Computed values

Compound	Symmetry	System	Functional	Average volume per atom [Å3/atom]
Sn2S3Te	P3m1	-	PBE+D3(BJ)	24.5
Hf3TiO8	P-4m2	at 12 GPa	GGA-PBE	10.4
VHfSe4	Pc	-	GGA-PBEsol	21.5
AlCd2Ca2As	P-6	-	PET-OMat-S (machine-learned potential)	24.3